With rVV10, we obtain for BI₃ (boron triiodide) [P6₃/m, No. 176] (at 4 GPa) a calculated direct band gap of 2.026 eV.